Calculated properties

Crystal; Symmetry; Theory; Electrons per atom (filled shells, Ba 5p); Band centre from the valence band top (filled shells, Ba 5p) [eV]; Electrons per atom (filled shells, Gd 5d); Band centre from the valence band top (filled shells, Gd 5d) [eV]; Electrons per atom (filled shells, Gd 4f); Band centre from the valence band top (filled shells, Gd 4f) [eV]
monoclinic BaGdF5 (barium gadolinium fluoride); C2/c, monoclinic; DFT-r2SCAN; 5.9; -8.54; 1.0; -2.25; 7.1; -0.65